Computed values

Formula  Symmetry  System  Theory  Remark  Result
tungsten mononitride (WN)  Pm-3m  Ir substituting for W  r2SCAN  not checked against measurements  solution energy of Ir relative to bulk Ir and bulk W 2.11 eV
iridium(IV) oxide (IrO2)  P4_2/mnm  Si substituting for O  RPBE on r²SCAN geometries  not checked against measurements  solution energy of Si relative to bulk Si and O2 2.87 eV
pentatitanium trisilicide (Ti5Si3)  P6_3/mcm  V_Ti–Ar complex, lowest inequivalent Ti site, Ar nearest neighbours: 5 Ti, 3 Si, including creation of the vacancy, Ar from Ar(g), removed Ti relative to pure Ti  r2SCAN  not checked against measurements  energy of solution ΔE_sol (ZPE not included) 6.85 eV; dissolution energy including zero-point vibrational energy 6.89 eV
Ni2Al3  P-3m1  Cu substituting for Al, lowest-energy inequivalent site  PBEsol on r²SCAN geometries  not checked against measurements  solution energy of Cu relative to bulk Cu and bulk Al 1.30 eV
Ni3Si  Pm-3m  Zr on Si's site  RPBE on r²SCAN geometries  not checked against measurements  solution energy of Zr relative to bulk Zr and bulk Si 0.65 eV
single Ni interstitial in low-density amorphous SiO2  -  q = +2, EF = Eg/2 above the VBM, average of the lowest-energy sites of all cells  PBEsol on r²SCAN geometries  not checked against measurements; the glass is a bond-switching model  E_sol vs. bulk Ni 5.38 eV; solution energy relative to a free nickel atom -0.08 eV
amorphous phase of Zr2Al2O7  -  one triplet O2 molecule, lowest-energy site in one cell, centered 1.71 Å from the nearest atom of the pristine glass, shortest O–O contact 2.21 Å  PBE0-D3(BJ) on r²SCAN+rVV10 geometries  not checked against measurements; a learned potential made the glass; the search can miss sites where the gas takes an electron or reacts; the gas is partly an ion, which semilocal DFT favours; some of the gas's spin passes to the glass  solution energy (relative to the free gas, negative if bound) 2.14 eV
an extra B atom in amorphous Zr41Si11N48  -  relaxed from the largest voids, mean over sites  r2SCAN  not checked against measurements; a learned potential made the glass  E_sol vs. bulk B 0.51 eV
MoC  P-6m2  Rh on C's site, rich limits set by the pure elements or spontaneous vacancies, ignoring other compounds  PBEsol on r²SCAN geometries  not checked against measurements  solution energy of Rh under Mo-rich conditions, relative to bulk Rh 6.09 eV; solution energy of Rh under C-rich conditions, relative to bulk Rh 6.54 eV
NbSi2  P6222  Hf on Nb's site, rich limits set by the pure elements or spontaneous vacancies, ignoring other compounds  optB86b-vdW on r²SCAN geometries  not checked against measurements  solution energy of Hf under Nb-rich conditions, relative to bulk Hf 0.12 eV; solution energy of Hf under Si-rich conditions, relative to bulk Hf -1.47 eV
hafnium metal (Hf)  P6_3/mmc  Os substitutional  RPBE on r²SCAN geometries  not checked against measurements  E_sol(Os) vs. bulk Os 0.29 eV
IrAl  Pm-3m  V_Ir–Br complex, Br adjacent to 8 Al and 5 Ir, including the cost of creating the Ir vacancy, relative to gas-phase Br2 and pure iridium  PBEsol on rescaled r²SCAN geometries  not checked against measurements; the real crystal is probably full of vacancies, unlike this ideal one  energy of solution ΔE_sol (ZPE not included) 5.37 eV; zero-point-corrected dissolution energy (zero-point term from r²SCAN) 5.38 eV
scandium trialuminide (Al3Sc)  Pm-3m  Os substituting for Al  RPBE on r²SCAN geometries  not checked against measurements  solution energy of Os relative to bulk Os and bulk Al -0.14 eV
ruthenium monosilicide (RuSi)  Pm-3m  Rh substituting for Si  r2SCAN  not checked against measurements  solution energy of Rh relative to bulk Rh and bulk Si 1.97 eV
tungsten silicide (WSi2)  I4/mmm  K substituting for W, chemical potentials bounded by the elemental phases or spontaneous vacancy formation, competing compounds not considered  RPBE on r²SCAN geometries  not checked against measurements; may not be converged with the cell's size  solution energy of K under W-rich conditions, relative to bulk K 7.89 eV; solution energy of K under Si-rich conditions, relative to bulk K 6.98 eV
zirconium (Zr)  P6_3/mmc  Li substitutional  r2SCAN  not checked against measurements  E_sol(Li) vs. bulk Li 0.77 eV